Calculated properties

According to r2SCAN+rVV10, a bilayer of GaSe-type Ga2SSe (S-Ga-Ga-Se from the bottom) on GaSe with its upper layer shifted 1/6 of the cell's long diagonal from AbbA AbbA stacking (sites lettered from the bottom, anions in capitals, strained to a common lattice, AbbA BccB is at 1/3) (remark: not checked against measurements) has an E − E(AbbA BccB) of 43.11 meV per unit cell, an interlayer gap Δz between the interfacial atomic planes of 3.618 Å and an electrostatic potential of the top vacuum region relative to the bottom one of 226.4 mV.
At the r2SCAN+rVV10 on rev-vdW-DF2 geometries level, an ordered monolayer of the phosphonic acid C2H7O3P (R-PO(OH)2 → RPO3H* + ½ H2, R = ethyl) on clean Ir(111) (packing density 3.93 molecules/nm², 1 per supercell) (remark: not checked against measurements) shows a bare-substrate work function of 5.64 eV.
At the r2SCAN+rVV10 on r2SCAN geometries level, a single extra Mo atom in B- and P-containing silicate glass (BPSG) with 3 B and 2 P per 14 Si (charge state +2, EF at midgap, averaged over the lowest-energy site of each cell) (remark: not checked against measurements; the glass is a bond-switching model) shows a formation energy in the Mo-rich limit (bulk Mo reference) of 3.86 eV and a solution energy relative to an isolated Mo atom of -2.13 eV.
At the RPBE on r2SCAN geometries level, one impact of a neutral 5 eV H atom on rearranged form of bare β-Si3N4(0001) (incident along the normal, on a line that passes 1.78 Å from N 0.8 Å below the top and 0.46 Å from Si 1.9 Å below the top, slab at 0 K, at the moment of the greatest force on the projectile) (remark: not checked against measurements; one trajectory, not a mean) shows an E_pot relative to the resting slab plus the isolated projectile of 4.33 eV.
At the r²SCAN level, an In atom (bonded to 6 O; to 5 O without the defect; 3.57 Å from the defect) at interstitial H (charge -1; as H on metal; nearest metals In at 1.9 Å, In at 2.0 Å, Zn at 2.3 Å, Zn at 2.8 Å and In at 3.2 Å) in amorphous 3:1:2 indium-gallium-zinc oxide (remark: not checked against measurements; a learned potential made the glass; usually not the lowest form at this charge; without the cell's charged background, about 0.2 eV higher per unit of positive charge; with the core hole its sign may differ) shows an initial-state ΔBE(In 1s) vs. the In mean in the defect-free film of 0.14 eV and an initial-state In 1s core-level shift (CLS) from the same atom's binding energy in the pristine structure of -0.07 eV.
At the rev-vdW-DF2 level, C2H6 adsorbed on bare Al(111) (coverage 0.91 per nm², intact) (remark: the same calculation in r2SCAN+rVV10 missed its lab check) shows an adsorbate binding energy Eb (more negative = stronger binding) of -0.19 eV.
At the r2SCAN with a full core hole level, the O atom (of those within 4 Å) whose 1s level changes most at an O vacancy (charge 0) in non-crystalline In-Ga oxide of metal composition In:Ga = 1:2 (remark: such values missed their lab check; a learned potential made the glass; some sites may ionize in a larger cell; some sites include a lasting rearrangement of the glass) shows a maximum signed shift among 33 sites of the O K-edge NEXAFS onset from that of the same atom in the defect-free cell of 0.63 eV, a site-to-site variation in the shift of the oxygen K-edge onset (1σ, 33 sites) of 0.36 eV, an edge-onset shift of the O K-edge X-ray absorption, same atom with versus without the defect, mean over 4 sites bonded to 3 Ga of -0.14 eV, a mean shift of the O K-edge absorption onset for the 9 sites coordinated by 2 In and 1 Ga, relative to the same atom in the defect-free structure of -0.39 eV, a mean shift of the O K-edge absorption onset for the 3 sites coordinated by 2 In and 2 Ga, relative to the same atom in the defect-free structure of -0.01 eV and a mean shift of the O K-edge absorption onset for the 14 sites coordinated by 1 In and 2 Ga, relative to the same atom in the defect-free structure of -0.20 eV.
At the PBEsol level, Y- and V-codoped o-ZrO₂ (Pca2₁), Y at 9.38% and V at 9.38% of the cation sublattice (unstressed, one Zr₂₆Y₃V₃O₆₄ SQS, uniform polarization inversion, SA-type oxygen displacement across the cation planes, Pbcm structure on the path) (remark: not checked against measurements; the polar phase is strongly distorted) shows an energy barrier for polarization reversal of 98.6 meV per formula unit, an energy offset of the reversed-polarization state from the starting state, without dopant migration of 9.7 meV per formula unit and a Ps = ΔP/2 along the c axis of 80.1 μC/cm².
At the HISS level, Si on C's site near the interface of nitrided SiO2 on the polar faces of 4H-SiC (3.1 Å into the 4H-SiC from interface 2, the C face, (000-1), of 4H-SiC against nitrided SiO2, at a site bonded to 4 Si) (remark: one site in one model; includes a wider rearrangement of the stack; not converged with the cell's size; the same calculation in HSE06 missed its lab check) shows an ε(+4/+1) − E_VBM, 4H-SiC of 0.45 eV.
At the HSE06 on r2SCAN geometries level, an O atom (bonded to 1 In and 2 Zn; 2.76 Å from the defect) at an O vacancy with one H 2.8 Å away (charge -1; as H on metal; the missing O was bonded to 3 In; the metals nearest to the vacant site are In at 1.9 Å, In at 2.0 Å, In at 2.5 Å, In at 3.1 Å and In at 3.2 Å) in amorphous 4:2:3 indium-gallium-zinc oxide (remark: such values missed their lab check; a learned potential made the glass; metals trap two of the electrons, and in HSE06 such forms are almost never as stable as charge +1) shows a ¹⁷O quadrupolar coupling constant C_Q of 5.91 MHz.
According to HISS, Os_Sn in rutile O₂Sn (spin magnetic moments of 3 and 2 μB in charge states +1 and 0, respectively) (remark: this method missed its lab check) has a (0/1+) CTL above the VBM of 2.63 eV and a donor ionization energy (0/1+) of 1.42 eV.
According to r2SCAN-D4//ωB97X-D3(BJ), the reaction PtCl₂(CO)₂(g) + SiHCl₃(g) → Pt(SiCl₃)Cl(CO)₂(g) + HCl(g) (remark: not checked against measurements) has a ΔrH(298 K) of -20.1 kJ mol⁻¹.
At the B2GP-PLYP-D3(BJ)//ωB97X-D3(BJ) level, gaseous Mg(EtCp)(NH2) (name: amido(ethylcyclopentadienyl)magnesium) (remark: not checked against measurements) shows an ionisation energy (vertical) of 8.18 eV and an IE_ad of 7.97 eV.
According to HISS, Ni on Si's site near the interface of pseudomorphic Si0.75Ge0.25 on Si(001) (2.1 Å into the Si0.75Ge0.25 from interface 1, at a site bonded to 4 Si, Fermi level at the VBM of Si0.75Ge0.25, against fcc Ni and Si) (remark: one site in one model; a hybrid's energy for a metal is a doubtful reference; not checked against measurements) has a formation energy of the defect with charge q = +1 of 2.47 eV, a formation energy of the defect with charge q = 0 of 2.32 eV, a formation energy of the defect with charge q = -1 of 2.81 eV and a formation energy of the defect with charge q = -2 of 3.70 eV.
According to transition-state theory with Eckart tunneling on PW6B95-D3(BJ)//ωB97X-D3(BJ), the homogeneous gas reaction Pt(CH₃)₂(CO)₂ + CH₃ → Pt(CH₂)(CH₃)(CO)₂ + CH₄ (abstraction route) (remark: not checked against measurements) has a log10 of the bimolecular rate constant in cm³/(molecule·s) at 100 °C (high-pressure limit) of -17.4, a log10 of the bimolecular rate constant in cm³/(molecule·s) at 200 °C (high-pressure limit) of -16.7, a log10 of the bimolecular rate constant in cm³/(molecule·s) at 300 °C (high-pressure limit) of -16.1 and a log10 of the bimolecular rate constant in cm³/(molecule·s) at 400 °C (high-pressure limit) of -15.6.
According to RPBE//r2SCAN+rVV10, the etch step Cl(g) → Cl (on its neighbour Si), with none of the surface's bonds parted (the first reaction of Cl• near the Si-Si back bond of (*GeCl)(*Si)2SiCl) on Si₀.₅Ge₀.₅(100)-2×1 capped with one Cl per dimer atom (near the site: one Si atom starts bonded to Si at 2.35, Ge at 2.38, Ge at 2.40, Ge at 2.40 Å, 1.22 nm² cell) (remark: not checked against measurements; one random arrangement of the alloy; without the halogen atom's spin-orbit coupling) has an adsorption energy E_ads prior to reaction, with negative values for exothermic adsorption of -0.13 eV.
At the ωB97M-V/SMD//B3LYP-D4 level, the H₃PO₄-assisted hydrolysis of the Si–Si bond in the silicon cluster model SiH(SiH₃)F-SiH₃ in aqueous solution (with 3 extra explicit water molecules and 1 M etchant, via an associative route other than the lowest route identified) (remark: this method missed its lab check) shows an effective activation Gibbs energy at 25 °C (maximum rise above the lowest preceding minimum, reactants included) of 106.0 kJ mol⁻¹.
According to r²SCAN, an extra Tl atom in porous organosilicate glass (SiCOH) with two methyl groups to three Si (charge 0, mean over cells' lowest sites) (remark: this method missed its lab check; the glass is a bond-switching model) has a minimum interatomic distance to Tl of 2.99 Å.
At the PBEsol on HSE06 geometries level, a vacancy of Si next to interstitial Li in diamond cubic Si in Fd-3m (charge +1, spin 1, about C3v symmetry, nucleus: Si with 4 Si at 2.36 Å, 5.82 Å from the atom with the most spin, mean of 3 alike) shows a N↑ − N↓ in the atom's Voronoi cell of 0.012 electrons.
According to rev-vdW-DF2, the band of the Ga-O stretch of OH bonded to Ga (the lower in wavenumber of 2 such; one mode per cell) at the reacting site after the step O-ZrCl3* + H2O → O-ZrCl2(OH)* + HCl (earlier: ZrCl4 binds at O-H and loses Cl as HCl) on amorphous InGaZnO4 with 6.9 OH per nm² (1.2 nm² cell) (remark: not checked against measurements; one small patch, and a learned potential made the glass; other bonds also changed, which the equation doesn't show; the product may have lower forms) has an integrated IR absorption intensity per cell, polarised along the surface normal of 4.7 km/mol.
According to r2SCAN ΔSCF on HSE06 geometries, an In atom (bonded to 5 O at 2.09 to 2.33 Å; 3.8 Å from the defect's centre; 4.1 Å into the amorphous InGaZn4O7 from the interface) at a Zn vacancy with added H (charge +2; spin moment 1 μB; 2.5 Å into the amorphous InGaZn4O7 from the interface) in a stack of a-HfO₂/a-InGaZn₄O₇ stack (remark: atoms' shifts narrowly missed their lab check; one small model of the interface; the mean of any spin-split line; includes a wider rearrangement of the stack; atoms move off their sites; the passivant doesn't stay bonded at the defect) has a XPS binding-energy shift of In 3d from the same atom's defect-free value of -0.17 eV.
According to G0W0@ωB97X-D3(BJ)//ωB97X-D3(BJ), gaseous MnCp(CO)(NH3) (name: ammine(carbonyl)(cyclopentadienyl)manganese) (remark: not checked against measurements; a ground state's spin is unsure) has a binding energy of occupied level 25 counted down from the HOMO, degenerate levels counted once of 32.3 eV.
At the LAK on r2SCAN geometries level, a Zn atom (bonded to 5 O at 1.90 to 2.18 Å) in amorphous 3:2:1 indium-gallium-zinc oxide (defect-free quenched configuration #8) (remark: such values missed their lab check; a learned potential made the glass) shows a nuclear quadrupole coupling constant C_Q of ⁶⁷Zn of 8.9 MHz.
According to r2SCAN+rVV10, the ligand transfer F* + HfCl4 → Cl* + HfFCl3, which hands Cl to a top La atom (originally bonded to 9 F) on LaF₃(0001) (simulation cell with a 1.33 nm² cross-section parallel to the surface) has a zero-point correction to the activation barrier from the adsorbed state of -0.01 eV, a ΔZPE of the transition state relative to the separated reactants of 0.03 eV, a zero-point correction to the adsorption energy before reaction of 0.04 eV and a zero-point energy correction to the reaction energy, from separated reactants to separated products of 0.01 eV.